According to transition-state theory on ωB97M-V//r2SCAN+rVV10, tricarbonyl(cycloheptatriene)molybdenum adsorbed on a full inhibitor layer of trimethoxy(propyl)silane (bound by Si(nPr)(OMe)3 + H* → SiC5H13O2* + CH4O; 2.8 per nm²) on a-SiO₂ (4.1 OH/nm²) (1.45 nm² cell) (remark: not checked against measurements; one patch of a glass that a learned potential made; the slab has a lower form; with estimated vibrations) has a log10 of the first-order rate constant for molecular desorption in s⁻¹ at 150 °C of 11.6 and a log10 of the first-order rate constant for molecular desorption in s⁻¹ at 250 °C of 12.8.